## CoPt$_3$O$_6$ (space group #65), at 4 GPa
PBEsol results
remark: not the ground state
min. optical phonon freq. at Γ (imag. as negative): 116.6 1/cm